In(NMe2)3 adsorbed on α-cristobalite SiO2(101) with 4.9 single silanols per nm² (coverage 0.61 per nm², reacted: InC6H20N3 (with H2 from the surface, on O)) was studied in r2SCAN+rVV10, where its shortest In_ads–O_surf bond distance equals 2.03 Å, its shortest N_ads–H_surf bond distance equals 1.02 Å and its smallest H-acceptor separation among surface-donated O-H···N hydrogen bonds equals 1.57 Å.

In(NMe2)3 adsorbed on hydroxylated wurtzite ZnO(10-10), with 3.0 terminal OH, 3.0 bridging OH and 3.0 H2O per nm² (not dissociated, surface concentration 0.75E14 cm-2) was studied in r2SCAN+rVV10 (remark: at best metastable, as a reacted form is lower in r2SCAN+rVV10; a bond of the surface opens), where its shortest In_ads–O_surf bond distance equals 2.15 Å, its smallest H-acceptor separation among surface-donated O-H···N hydrogen bonds equals 1.71 Å, its maximum adsorption-induced In–N bond length change equals 0.086 Å and its maximum adsorption-induced C–N bond length change equals 0.011 Å.